Q: What does r2SCAN+SOC give for In8SnPb in C2/m?
A: The calculated band gap is 0.0 eV.

Task: estimate the LDA result for AgCr4NiTe8 in F-43m.
Answer: calculated band gap 0.0 eV

Task: estimate the PBEsol+DMFT result for Pt7Ni2 in P-31m ((11-20) biaxial strain, ε_∥ = +2.4%, ε_⊥ = 0).
Answer: calculated band gap 0.0 eV

Q: What does DD-r2SCANH give for LiLu2NbO6 in R3?
A: The calculated band gap is 6.6 eV.

Task: estimate the HSE result for α-Mg2C3 (under +2.25% shear between [001] and [010]).
Answer: calculated band gap 2.4 eV

Q: What does r²SCAN give for InB4PSb4 in I-4?
A: The calculated band gap is 0.9 eV.

Task: estimate the HSE result for MgSiO3 in R32 (at 4 GPa).
Answer: calculated band gap 7.4 eV
In the lab, MgSiO3 (enstatite, Pbca) at ambient pressure shows a band gap of 8.8 eV (300 K, normal-incidence specular reflectance).

Task: estimate the HSE result for B3N2As in I-4m2 (-3.6% uniaxial strain along [001]).
Answer: calculated band gap 1.9 eV